Calculated properties

| Formula | System | Method | Remark | Initial-state O 1s binding-energy shift (relative to its element's mean in the defect-free film) [eV] | Initial-state O 1s binding-energy shift (relative to the same atom without the defect) [eV] |
|---|---|---|---|---|---|
| amorphous InGaZnO4 | O atom (bonded to 1 In and 3 Zn; 3.75 Å from the defect) at an O vacancy holding two H (charge +2; as one H on metal and a hydroxyl; the missing O was bonded to 1 Ga and 3 Zn; nearest metals Zn at 1.8 Å, Zn at 1.9 Å, Zn at 2.7 Å, Ga at 3.1 Å and In at 3.4 Å) | r²SCAN | not checked against measurements; a learned potential made the glass; without the cell's charged background, about 0.2 eV higher per unit of positive charge; with the core hole its sign may differ | 0.10 | 0.20 |